Simulation summary

* InGaBP3 (P3m1), +1% biaxial strain in the (0001) plane: MN15 calculated band gap Eg 2.5 eV